{"formula": "near-interfacial V_O center in the SiO2 (amorphous)/β-Ga2O3(-201) stack", "case": "3.8 Å into the β-Ga2O3 layer from interface 2, site with 3 gallium neighbours", "xc": "HISS", "remark": "one site in one model; the same calculation in HSE06 missed its lab check", "(+2/0) defect level above E_V of β-Ga2O3 [eV]": 3.39}
{"formula": "C on O's site near the interface of amorphous Al2O3 on β-Ga2O3(-201)", "case": "depth 0.8 Å in β-Ga2O3 (from interface 1)", "xc": "hybrid DFT (HSE06)", "remark": "one site in one model; a metastable level; this method missed its lab check", "(+1/0) defect level above E_V of β-Ga2O3 [eV]": 1.82}